{"formula": "low-density amorphous InGaZnO4 (5.24 g/cm³)", "case": "O atom (neighbours Ga at 1.92 Å (which has 4 O), Ga at 1.94 Å (4 O), Zn at 2.00 Å (3 O), Zn at 2.34 Å (4 O); 2.68 Å from the defect) at an O vacancy (charge 0; the missing O was bonded to 2 In and 2 Zn; nearest metals In at 1.7 Å, Zn at 1.9 Å, In at 2.1 Å, Zn at 2.1 Å and Ga at 3.4 Å)", "xc": "DFT-r2SCAN", "remark": "such values missed their lab check; a learned potential made the glass", "quadrupole coupling C_Q of ¹⁷O [MHz]": 3.38, "field-gradient asymmetry η": 0.40}
{"formula": "CuAl2", "sg": "I4/mcm", "case": "Ni(Cu) center, rich limits set by the pure elements or spontaneous vacancies, ignoring other compounds", "xc": "PBEsol on r²SCAN geometries", "remark": "not checked against measurements", "solution energy (Cu-rich, Ni from bulk Ni) [eV]": -0.91, "solution energy (Al-rich, Ni from bulk Ni) [eV]": -1.43}
{"formula": "Si44N62H26 model of a-SiN:H with 20% hydrogen content", "case": "one H2O molecule", "xc": "transition-state theory on rev-vdW-DF2 on r²SCAN+rVV10 geometries", "remark": "not checked against measurements; the glass is a bond-switching model; for the intact gas, which may also react with the glass; may be too low, as a cell with no path isn't counted; uncertain by an order of magnitude or more; a real film may be far more permeable; in some cells the gas reacts beyond the saddle", "log10 of the permeability in mol/(m s Pa) (dilute gas, 200 °C, median over 4 cells)": -31.2, "log10 of the permeability in mol/(m s Pa) (dilute gas, 400 °C, median over 4 cells)": -26.6}
{"formula": "the reaction AlH(CH3)* → AlH* + CH3* on Al/Rh-terminated RhAl(110)", "xc": "rev-vdW-DF2", "remark": "this method puts whole depositions too far uphill; a bond is so stretched that an adsorbate may be little more than its pieces", "reaction energy (each species adsorbed separately) [eV]": 0.84}
{"formula": "the gas-phase dissociation Ir(NMe2)2⁺ → Ir(NMe2) + NMe2⁺", "xc": "ωB97M-V//ωB97X-D3(BJ)", "remark": "not checked against measurements; a ground state's spin is unsure; the ion is taken intact, though it has a lower isomer", "dissociation energy at 0 K [eV]": 4.98}
{"formula": "clean TiO2 anatase (101)", "case": "ordered monolayer of the phosphonic acid C12H27O3P (R-PO(OH)2 → RPO3H* + H*, R = dodecyl, H* on a surface anion), 2.58 molecules per nm², 1 per cell", "xc": "optB88-vdW on rev-vdW-DF2 geometries", "remark": "not checked against measurements", "reaction energy per molecule (from the uncoated surface and the gas, negative if favourable) [eV]": -3.69}
{"formula": "phosphosilicate glass with one P to eight Si (modelled as Si32P4O74)", "case": "reaction Si-O + HCl → Si-Cl + H-O of one molecule with one Si-O bond, at one 1.63 Å bond picked for a low transition state, with the attacked Si bonded to 4 O, and the leaving O to 2 Si at an angle of 137° to the bond, at the transition state", "xc": "r²SCAN+rVV10", "remark": "the glass is a bond-switching model; the highest of 2 saddles", "distance from the attacked Si to the leaving O [Å]": 2.26, "distance from the attacked Si to the molecule's Cl [Å]": 2.14, "distance from the molecule's Cl to the transferred H [Å]": 2.44, "distance from the leaving O to the transferred H [Å]": 0.98}
{"formula": "a-SiO2 with a surface OH coverage of 4.1 per nm²", "case": "reaction O-H* + SiHCl3 → O-SiHCl2* + HCl, 1.45 nm² cell, gas at 10 Pa", "xc": "transition-state theory on rev-vdW-DF2//r²SCAN+rVV10", "remark": "this method missed its lab check on sticking probabilities; one patch of a glass that a learned potential made; the adsorbed and transition states count from slightly different forms of the surface; the reference surface relaxed to a lower form; the slab has a lower form", "Arrhenius activation energy of the reaction from the adsorbed state (250 °C) [eV]": 0.76, "log10 of the rate constant of the reaction from the adsorbed state in s⁻¹ (250 °C)": 3.0}
{"formula": "one O2 molecule on free-standing single-layer graphene with one N-substituted nanopore (six C atoms of one ring removed, 6 edge C → N)", "xc": "transition-state theory on HSE06-D3(BJ) on r²SCAN+rVV10 geometries", "remark": "not checked against measurements; rough, by a factor of ten or more; no tunnelling", "log10 of the rate of crossing the barrier through the sheet in s⁻¹ (per opening, from the gas at 1 bar, 25 °C)": 1.7, "log10 of the rate of crossing the barrier through the sheet in s⁻¹ (per opening, from the gas at 1 bar, 400 °C)": 3.7}
{"formula": "reactant complex (RC) of the protolysis CuI(g) + CH3OH(g) → Cu(CH3O)(g) + HI(g)", "case": "singlet", "xc": "ωB97X-D3(BJ)", "H-I distance (bond that the reaction forms) [Å]": 4.83, "H-I Mayer bond order (bond that the reaction forms)": 0.00}
{"formula": "an isolated pair of neutral Hf and Au atoms", "case": "lowest electronic state found, relative to the separate atoms", "xc": "scalar-relativistic MP2", "remark": "not checked against measurements", "interaction energy (0.45 Å apart) [eV]": 7525.8, "interaction energy (0.9 Å apart) [eV]": 490.2, "interaction energy (1 Å apart) [eV]": 295.6}
{"formula": "rearranged NH2/NH-terminated amorphous Si3N4 after adsorption of 0.9 HCl/nm²", "case": "removal of one surface atom as NH3(g), 1.16 nm² cell", "xc": "RPBE//r²SCAN+rVV10", "remark": "not checked against measurements; a rebuilt layer, which a real surface needn't reach; an upper bound; one patch of a glass that a learned potential made", "removal energy (at the easiest site found, with any ligands taken from the surface) [eV]": 2.31}